| Formula | Case | Method | Remark | Result |
|---|---|---|---|---|
| RuO4/a-Al2O3 with 7.2 surface OH groups per nm² | not dissociated, surface concentration 0.90E14 cm-2 | r2SCAN+rVV10 | one small patch, and a learned potential made the glass; the surface is metastable, as it has a lower form | shortest bond from adsorbate Ru to surface O 2.60 Å; shortest hydrogen bond (O-H···O, from the surface's H to the acceptor) 2.26 Å; largest change in Ru-O bond length on adsorption 0.017 Å |
| amorphous In-Ga-Zn oxide (In:Ga:Zn = 3:1:1) | Ga atom (with a share of the trapped electrons; neighbours O at 1.83, 1.85 and 1.90 Å; nearest metal In at 2.64 Å; 2.47 Å from the defect) at an O vacancy holding one H (charge -1; as H on metal; the missing O was bonded to 2 In and 2 Zn; nearest metals Zn at 2.0 Å, In at 2.3 Å, In at 2.4 Å, Ga at 2.5 Å and Zn at 2.6 Å) | r2SCAN ΔSCF | not checked against measurements; a learned potential made the glass; it may ionize in a larger cell; metals trap two of the electrons, and in HSE06 such forms are almost never as stable as charge +1; without the cell's charged background, about 0.2 eV higher per unit of positive charge | core-level Ga 2p binding-energy shift (relative to its element's mean in the defect-free film) -0.53 eV |
| dissociative attachment process e + OsI4 → I⁻ + OsI3 in the gas phase | - | PBE0-D3(BJ)//ωB97X-D3(BJ) | not checked against measurements | thermochemical threshold energy at 0 K -0.71 eV |
| an O vacancy near the interface of amorphous Al2O3 on β-Ga2O3(-201) | 1.1 Å into the β-Ga2O3 from interface 1, total charge +2, reaction: H in the O vacancy + H on a nearby anion → the vacancy + H2 | r2SCAN + harmonic transition-state theory | one path at one site in one model; only H's modes are counted, with one too many at the saddle; no tunnelling; not checked against measurements | kinetic isotope effect on the reverse rate, hydrogen over deuterium (at 125 °C) 1.4; kinetic isotope effect on the reverse rate, hydrogen over deuterium (at 400 °C) 1.3 |
| amorphous InGaZnO4 | O atom (bonded to 1 In, 1 Ga and 2 Zn; 3.91 Å from the defect) at interstitial H (charge -1; as a hydroxyl; nearest metals Ga at 2.2 Å, Zn at 2.3 Å, Ga at 2.7 Å, Ga at 2.7 Å and In at 3.0 Å) | DFT (r2SCAN) | such values missed their lab check; a learned potential made the glass; metals trap two of the electrons, and in HSE06 such forms are almost never as stable as charge +1 | quadrupole coupling C_Q of ¹⁷O -2.39 MHz; field-gradient asymmetry η 0.72 |
| SnO2 (space group P42/mnm) with 1.56% of the O atoms replaced by Cl (8.6×10²⁰ cm⁻³) | periodically arranged neutral dopants, cell fixed to the undoped r2SCAN one, site point group mm2, spin-orbit interaction omitted | TASK on r2SCAN geometries | not checked against measurements; another form is close in energy, and other methods may prefer it | Fermi level above the conduction band edge 1.023 eV |
| amorphous In-Ga-Zn oxide (In:Ga:Zn = 2:2:1) | O atom (bonded to 3 In and 1 Ga; 2.78 Å from the defect) at interstitial H (charge -1; as H on metal; nearest metals In at 1.8 Å, In at 1.9 Å, Ga at 2.7 Å, Ga at 3.2 Å and In at 3.4 Å) | DFT (r2SCAN) | such values missed their lab check; a learned potential made the glass; usually not the lowest form at this charge | quadrupole coupling C_Q of ¹⁷O 3.13 MHz; field-gradient asymmetry η 0.17 |
| Mo monomer on Ru(0001) with a quarter of the first-layer atoms replaced by Mg | - | DFT (PBEsol) | the added element's arrangement is assumed | distance to the nearest Ru atom (at its lowest site) 2.34 Å; height above the clean surface's outermost atom (at its lowest site) 1.04 Å; Bader charge (at its lowest site) 0.20 e; magnitude of its Hirshfeld spin moment (at its lowest site) 0.00 μB |